Calculated properties

Task: estimate the PBE result for ordered InP<sub>0.5</sub>As<sub>0.25</sub>Sb<sub>0.25</sub> in Pmm2 (ε = +2.25% along [010], all other strain components zero).
Answer: strain-induced change in total energy 3.741 meV per atom and axial stress under uniaxial loading (tensile positive) 1.842 GPa